BaAl2Te4 in I422, tetragonal by HSEsol → enthalpy of formation -1.05 eV atom⁻¹